Ga4Ca3Si2, (110) film, thickness ≈ 8 Å, indices referred to the ordered cell by PBEsol -> density of states N(E) averaged over approximately E_F ± 0.2 eV 0.519 states/eV per atom
Zn2Si2As3P (C2, monoclinic) by evGW@r2SCAN -> calculated energy band gap 1.79 eV
Pd4Au3Sn (I4/mmm) by r2SCAN+D3(BJ) (remark: doubtful: it includes the strain energy of another functional's geometry) -> enthalpy of formation -0.30 eV/atom
GaIrY (001) surface (Pnma, orthorhombic), d_slab = 15.4 Å by HSE03 -> work function φ 2.90 eV
BiSc6Se3 (100) surface (P2_1/m, monoclinic), d_slab = 10.0 Å by PET-OMat-S (machine-learned potential) -> specific surface energy 0.69 J m⁻²
magnesium orthosilicate (Mg2SiO4) (I-42d, tetragonal), neutral Si_i, 56-atom simulation cell by HSE06 -> calculated largest energy gap near the Fermi level 3.312 eV, calculated energy gap between occupied and unoccupied states 3.312 eV [experimental value: undoped Mg2SiO4 (forsterite, Pnma): band gap = 8.4 eV (single crystal)]
Ru2Ca2O7 (I4_1/amd, tetragonal), Se_Ru, 1 in every 8 substituted by HSE06 (remark: doubtful: the run may have ended in a false, metastable or unconverged electronic or spin state) -> substitution energy 0.05 eV
Ir3Ru7 (P-6m2, hexagonal), Cu_Ru (site 1 of 4), doped with 14.3% copper by r2SCAN -> lattice parameter along the a axis 2.708 Å, c 21.45 Å, avg. dopant–NN distance (12 neighbors) 2.678 Å, relative change in volume per atom -0.702 %
WMoRu3Co3 (P-6m2), Ni substituting for Ru, 1 in 9 by SG4 -> density of states N(E) averaged over approximately E_F ± 0.4 eV 0.906 states/eV per atom
PdAuBi4 (P21/c), (010) surface, 13.6 Å film by r2SCAN+SOC -> work function φ 4.09 eV
yttrium tantalate (YTaO4) (Pmn2_1, orthorhombic), neutral V_Y, 24-atom cell, chemical potentials of the pure elements by r2SCAN -> E_form 13.31 eV
Ag3Sc2 (110) surface (I4/mmm, tetragonal), d_slab = 9.8 Å by HSE06 -> calculated energy band gap 0.00 eV
Zn5CdS4Te2 (P3m1, trigonal), neutral V_Zn (site 5 of 5), 36-atom cell, chemical potentials of the pure elements by HSE06 (remark: doubtful: it includes the strain energy of another functional's geometry) -> E_form 4.57 eV
silver(II) sulfate (AgSO4) (I-4, tetragonal) by LDA -> density of states N(E) averaged over approximately E_F ± 0.4 eV 0.404 states/eV per atom
Pt6Al8Si (R-3) by MS-B86bl -> density of states N(E) averaged over approximately E_F ± 0.4 eV 0.180 states/eV per atom
BaAg2TiF8 (P2/m), V substituting for Ti, 1 in 4 by PBEsol -> calculated energy gap between occupied and unoccupied states 0.254 eV
SiAs2, neutral Si vacancy (site 2 of 2) in a sheet, 48-atom cell by HSE06 (remark: doubtful) -> calculated largest energy gap near the Fermi level 0.935 eV, calculated energy gap between occupied and unoccupied states 0.935 eV
Ba2GeBi2 (C2/m, monoclinic), Ca_Ba (10-fold site), 1 in every 12 substituted by HSE06 -> substitution energy 0.81 eV
PbPdTi (F-43m, cubic), Ga_Pb, 1 in every 8 substituted by HSE06 (remark: doubtful: it includes the strain energy of another functional's geometry) -> substitution energy -0.18 eV
Sc6Sb2P (P-62m, hexagonal), neutral Sc_i, 27-atom simulation cell by r2SCAN+rVV10 -> density of states N(E) averaged over approximately E_F ± 0.4 eV 0.866 states/eV per atom
GaAlZr6N2 (Amm2, orthorhombic) by r2SCAN -> V/N 17.3 Å3/atom
Ce2SeF4 (R-3m), (10-11) surface, 3.5 Å film by SOGGA -> magnetization M 0.29 μB per atom
CoHf4P (101) surface (P4/mcc, tetragonal), d_slab = 4.0 Å by HSE06 (remark: doubtful: it includes the strain energy of another functional's geometry) -> specific surface energy 1.87 J m⁻²
ordered HgSe0.5Te0.5 (I-42d, tetragonal), Sb_Te, 1 in every 8 substituted by WC (remark: doubtful: it includes the strain energy of another functional's geometry) -> substitution energy 0.98 eV